Within transition-state theory on optB88-vdW//r²SCAN+rVV10, the reaction O-[C4H12NSi]* + Ru(dmpd)2 → O-Ru(dmpd)* + [C4H12NSi]dmpd (Ru(dmpd)2 = bis(2,4-dimethylpentadienyl)ruthenium) at a full inhibitor layer of bis(dimethylamino)dimethylsilane (bound by SiMe2(NMe2)2 + H* → SiC4H12N* + C2H7N; 2.1 per nm²) on OH-terminated amorphous SiO2 (4.1 OH nm⁻²) (1.45 nm² cell, gas at 10 Pa) (remark: not checked against measurements; a higher saddle may lie on the way; a spectator ligand has slipped on or left its metal; one patch of a glass that a learned potential made; the slab has a lower form; with estimated vibrations) is found to have a log10 of the rate constant of the reaction from the adsorbed state in s⁻¹ (250 °C) of -29.5.